{"compound": "ZnZr₃N", "space_group": "Cmcm", "method": "DFT-r2SCAN", "average volume per atom [Å³ per atom]": 17.1}